First-principles data

crystal & case & theory & remark & a-axis Born effective charge averaged over the Mg atoms [e] & mean Born effective charge Z*$_{bb}$ of Mg [e] & mean Z*$_{cc}$(Mg) [e] & a-axis Born effective charge averaged over the O atoms [e] & mean Born effective charge Z*$_{bb}$ of O [e] & mean Z*$_{cc}$(O) [e] \\
\hline
rutile TiO2 with 2 Mg for Ti and 4 Sb for Ti in 12 formula units & lowest arrangement found, stress-free, space group Pmmn, the ideal rutile cell's axes a ≤ b & PBEsol on r2SCAN+rVV10 geometries & not checked against measurements & 2.31 & 2.31 & 2.79 & -2.42 & -2.42 & -2.58 \\